DFT results

formula	symmetry	system	theory	remark	result
Ga5As3S3	Pmm2	-	DFT-r2SCAN	-	C44 28.9 GPa; C55 43.0 GPa; C66 15.2 GPa
ZrTiN	Pmmn, #59	-	DFT-r2SCAN	without LO-TO splitting	ω_max(Γ) 626 1/cm
SrCa3Hf4O12	Pm, #6	hole carriers	r2SCAN+SOC	-	900 K Seebeck coefficient when doped to 1e+18 carriers per cubic centimeter 857 uV/K; 900 K Seebeck coefficient when doped to 1e+19 carriers per cubic centimeter 659 uV/K; 900 K Seebeck coefficient when doped to 1e+20 carriers per cubic centimeter 461 uV/K; 900 K Seebeck coefficient when doped to 1e+21 carriers per cubic centimeter 269 uV/K
SrAg2SiSe4	I222, #23	-	r2SCAN+SOC	The undoped crystal's own electrons and holes change the coefficient by 10 μV/K or more up to 10¹⁸ per cm³ at 900 K, and the second set's often at heavier doping and lower temperature too. Those values hang on the gap, and on giving electrons and holes the same relaxation time. r2SCAN usually makes a gap too narrow. HSE06 gives these bands a gap of 0.97 eV	300 K intrinsic carrier concentration 1.3e+14 cm^-3; 600 K intrinsic carrier concentration 6.8e+16 cm^-3; 900 K intrinsic carrier concentration 7.5e+17 cm^-3
Pb2As3O6Cl	Pnma	-	r2SCAN+rVV10	-	phonon cut-off frequency ν_max 788 1/cm; centroid of the phonon DOS 288 1/cm; Debye temperature from the first moment of the phonon density of states 553 K; maximum phonon gap width Δω_max 47 1/cm; zero-point energy 53.6 meV atom⁻¹; cv at 298 K 0.317 J/g·K
SrFeIrO6	P312	-	r2SCAN+U and PBEsol+U	-	frequency of the strongest IR mode 431 1/cm; integrated IR intensity (strongest peak) 5304 km/mol; IR intensity summed over all modes 10062 km/mol; frequency of the highest polar LO mode 653 1/cm
CrSe2	P63/mmc	-	r2SCAN+rVV10	-	lattice vibrational free energy at 50 K 35 meV atom⁻¹; lattice vibrational free energy at 100 K 31 meV atom⁻¹; lattice vibrational free energy at 200 K 15 meV atom⁻¹; lattice vibrational free energy at 298 K -13 meV atom⁻¹; lattice vibrational free energy at 600 K -139 meV atom⁻¹; lattice vibrational free energy at 1000 K -365 meV atom⁻¹
SrIn3	P63/mmc, #194	-	DFT-r2SCAN	-	Δa/a0 in percent at a ΔV/V0 of 1% 0.56; % change in c per 1% change in cell volume -0.12